Calculated properties

| Crystal | Theory | Remark | Log10 of the desorption rate constant in s⁻¹ (200 °C) | Log10 of the desorption rate constant in s⁻¹ (300 °C) | Log10 of the desorption rate constant in s⁻¹ (400 °C) |
|---|---|---|---|---|---|
| WOI3 adsorbed on W(110) | detailed balance with unit sticking on optB88-vdW//rev-vdW-DF2 | the same calculation in rev-vdW-DF2 missed its lab check on binding energies; some starts fell apart, so it may be short-lived | -43.5 | -32.5 | -24.9 |
| C$_{2}$H$_{2}$ on Si-terminated NiSi$_{2}$(111) | detailed balance with unit sticking on optB88-vdW//rev-vdW-DF2 | the same calculation in rev-vdW-DF2 missed its lab check on binding energies | -1.7 | 1.6 | 3.9 |
| CH$_{3}$C(CH$_{3}$)NH/Mo(321) | detailed balance with unit sticking on optB88-vdW//rev-vdW-DF2 | the same calculation in rev-vdW-DF2 missed its lab check on binding energies | -6.9 | -2.6 | 0.3 |
| CH$_{2}$NH on Al-terminated RuAl(100) | detailed balance with unit sticking on r2SCAN+rVV10//rev-vdW-DF2 | the same calculation in rev-vdW-DF2 missed its lab check on binding energies | 0.2 | 3.2 | 5.3 |
| Al(CH$_{3}$)$_{2}$I on Al-terminated Al$_{3}$Ta(110) | detailed balance with unit sticking on rev-vdW-DF2 | this method missed its lab check on binding energies; some starts fell apart, so it may be short-lived | 1.6 | 4.5 | 6.4 |
| Al(C2H5)2Cp adsorbed on Al-terminated θ-CuAl2(001) | detailed balance with unit sticking on r2SCAN+rVV10//rev-vdW-DF2 | the same calculation in rev-vdW-DF2 missed its lab check on binding energies | 6.0 | 8.5 | 10.2 |
| CH$_{3}$CCH/Rh(111) | detailed balance with unit sticking on rev-vdW-DF2 | this method missed its lab check on binding energies | -12.3 | -7.2 | -3.6 |
| CH$_{3}$NH$_{2}$(ads) on TiSi(210) (Si-term., b < c < a) | detailed balance with unit sticking on r2SCAN+rVV10//rev-vdW-DF2 | the same calculation in rev-vdW-DF2 missed its lab check on binding energies | 1.8 | 4.3 | 6.0 |